According to GGA-PBEsol, TiSiC2 (space group R3m) (-1% biaxial strain in the (0001) plane) has a lowest zone-centre optic mode frequency (negative when imaginary) of 47.74 cm⁻¹.